compound & system & theory & remark & average bond length for the stretching mode [Å] \\
\hline
a-SiO$_{2}$ terminated by OH at an areal density of 4.1 nm⁻² & band of the Hf-N stretch of N bonded to two C and Hf (mixed with the skeletal bend at N bonded to two C and Hf; the 3rd highest in wavenumber of 3 such; one mode per cell) at the reacting site after the step O-H* + Hf(NEtMe)4 → O-Hf(NEtMe)3* + HNEtMe, in-plane cell area of 1.5 nm² & rev-vdW-DF2 & one small patch, and a learned potential made the glass; the product may have lower forms & 2.117 \\